Simulation summary

When V_{O}^0 (next to 2 Nb and 1 W) in NbW2HfO8 (space group P2/m, no. 10) (24-atom cell, μ_i = μ_i(pure element)) is calculated with r2SCAN meta-GGA, the defect formation enthalpy ΔH_f is 5.57 eV. When Pd_{Se}^0 (next to 2 Pd and 1 Pt) in PdPtSe4 (space group P2/m, no. 10) (24-atom cell, μ_i = μ_i(pure element)) is calculated with rVV10, the defect formation enthalpy ΔH_f is 0.64 eV. We ran DFT (PBEsol) on a neutral Si-on-Ge antisite in GeSi3C3Sn (space group Cm) (32-atom cell, from the pure elements) and found that its defect formation enthalpy ΔH_f is -0.13 eV. When V_{Pb}^0 (8-fold site) in shandite (Pb2Ni3S2) (28-atom cell, μ_i = μ_i(pure element)) is calculated with PET-OMat-S (machine-learned potential), the defect formation enthalpy ΔH_f is 1.25 eV. When a neutral Ga vacancy (site 2 of 2) in Ga2In3As5 (space group Cm) (40-atom cell, from the pure elements) is calculated with MACE-MPA-0+D3(BJ) (machine-learned potential), the defect formation enthalpy ΔH_f is 2.10 eV. We ran DFT (PBE) on Si_{i}^0 in Si4C3Ge (space group P-43m, no. 215) (64-atom cell, μ_i = μ_i(pure element)) and found that its defect formation enthalpy ΔH_f is 2.41 eV. When V_{Ba}^0 (site 2 of 4) in Ba3SSe2 (space group P-6m2, no. 187) (36-atom cell, μ_i = μ_i(pure element)) is calculated with SevenNet-l3i5 (machine-learned potential), the defect formation enthalpy ΔH_f is 4.74 eV. We ran r2SCAN meta-GGA on a neutral Mg-on-Se antisite in kieserite-type MgH2SeO5 (space group C2/c) (36-atom cell, from the pure elements) (remark: doubtful: it includes the strain energy of another functional's geometry) and found that its defect formation enthalpy ΔH_f is 3.31 eV. We ran PBE+D3(BJ) on O_{i}^0 in ordered W0.5Mo0.5O2 (space group P-6m2, no. 187) (24-atom cell, μ_i = μ_i(pure element)) and found that its defect formation enthalpy ΔH_f is 3.02 eV. We ran r2SCAN meta-GGA on V_{B}^0 (site 3 of 4) in Ni2CoB3 (space group Amm2, no. 38) (36-atom cell, μ_i = μ_i(pure element)) (remark: doubtful: it includes the strain energy of another functional's geometry) and found that its defect formation enthalpy ΔH_f is 0.49 eV. We ran MACE-MPA-0 (machine-learned potential) on V_{Ba}^0 (14-fold site) in PbAl5Ba5 (space group P-6m2, no. 187) (33-atom cell, μ_i = μ_i(pure element)) and found that its defect formation enthalpy ΔH_f is 1.46 eV. We ran DFT (PBEsol) on Nb_{Ta}^0 in NbTaO5 (space group C2/m, no. 12) (28-atom cell, μ_i = μ_i(pure element)) and found that its defect formation enthalpy ΔH_f is 0.76 eV. We ran DFT-LDA on Mg_{Zn}^0 (site 3 of 3) in ordered Mg0.4Zn0.6S (space group Cm, no. 8) (30-atom cell, μ_i = μ_i(pure element)) (remark: doubtful: it includes the strain energy of another functional's geometry) and found that its defect formation enthalpy ΔH_f is -1.31 eV. When Mg_{i}^0 in face-centered cubic elemental magnesium (27-atom cell, μ_i = μ_i(pure element)) is calculated with r2SCAN+D3(BJ) (remark: doubtful: it includes the strain energy of another functional's geometry), the defect formation enthalpy ΔH_f is 2.50 eV. We ran PET-OMat-S (machine-learned potential) on Al_{Ti}^0 in titanium monoaluminide (TiAl) (space group P-6m2, no. 187) (supercell size: 36 atoms, chemical potential limit: Al-rich) and found that its defect formation enthalpy ΔH_f is -0.92 eV. When V_{Si}^0 in Mn5Si3-type pentaniobium trisilicide (supercell size: 32 atoms, chemical potential limit: Nb-rich) is calculated with PET-OMAD-S (machine-learned potential), the defect formation enthalpy ΔH_f is 2.22 eV.